Calculated properties

formula & symmetry & system & theory & cell volume per atom [Å³/atom] \\
\hline
Ba2NbO6Ru & P4/mmm & - & SevenNet-l3i5 (machine-learned potential) & 13.9 \\
Cd5S3SeTe & Imm2 & under 8 GPa & PET-MAD-S 1.6 (machine-learned potential) & 24.7 \\
GeHfO6Zn2 & R3 & - & PBEsol & 10.6 \\
Al3Co2Cu & C2/m & (001)-plane biaxial strain: -1.2% & PBE & 12.5 \\